First-principles data

- Cs4Bi2CdCl12 [R-3m]: r2SCAN+rVV10 net spin moment 0.0 μ_B/atom
- LiNiO2 [P21/c]: r2SCAN+U+rVV10 volume 8 A^3/atom